Q: What does HISS give for LaPdMnGe<sub>2</sub> (I-4m2, tetragonal)?
A: The calculated E<sub>g</sub> is 0.00 eV.

Task: estimate the HSE06+D3(BJ) result for a sheet of SbVS<sub>4</sub> (C2/m, monoclinic) (1 layer) (remark: doubtful).
Answer: calculated E<sub>g</sub> 0.34 eV

Task: estimate the r²SCAN result for a (10-10) film of TiV<sub>2</sub> (about 13 Å thick).
Answer: calculated E<sub>g</sub> 0.00 eV

Q: What does HSE12s give for the (001) surface of Ca2RhF8 (C2/m) (12.7 Å film)?
A: The calculated E<sub>g</sub> is 2.63 eV.

Q: What does HSE06 give for the (110) surface of La3GaO (C2/m) (12.4 Å film)?
A: The calculated E<sub>g</sub> is 0.00 eV.

Task: estimate the HSE06 result for a (100) film of ScHfIr<sub>2</sub> (about 9 Å thick ({110} on the underlying cubic axes), with Pt for the outermost Ir).
Answer: calculated E<sub>g</sub> 0.00 eV

Q: What does MS-PBEl give for SrMg<sub>2</sub>CrN<sub>4</sub> (Pmn2<sub>1</sub>, orthorhombic)?
A: The calculated E<sub>g</sub> is 1.91 eV.

Q: What does HSEsol give for InGa<sub>2</sub>P<sub>2</sub>Sb (Imm2, orthorhombic)?
A: The calculated E<sub>g</sub> is 0.75 eV.